Within HSE06 on r2SCAN geometries, an In atom (neighbours O at 2.05, 2.12, 2.16, 2.29 and 2.44 Å; nearest metal Ga at 2.98 Å; 2.03 Å from the defect) with the most spin in its sphere at an O vacancy (charge +1; the missing O was bonded to 2 In and 2 Ga; nearest metals In at 2.0 Å, Ga at 2.1 Å, Ga at 2.3 Å, In at 2.6 Å and Zn at 2.9 Å) in am-InGaZnO4 (remark: not checked against measurements; a learned potential made the glass; it may ionize in a larger cell; this method's Ga and In couplings were 30 to 70% too small in two measured radicals; the isotropic part lacks core polarization; this form is never the stable one in HSE06) is found to have an isotropic part of the ¹¹⁵In hyperfine tensor of 1997 MHz, a ¹¹⁵In hyperfine interaction along the principal axis of weakest coupling of 1939 MHz, an intermediate-magnitude principal value of the ¹¹⁵In hyperfine tensor of 1941 MHz and a principal value of A(¹¹⁵In) with the largest magnitude of 2110 MHz.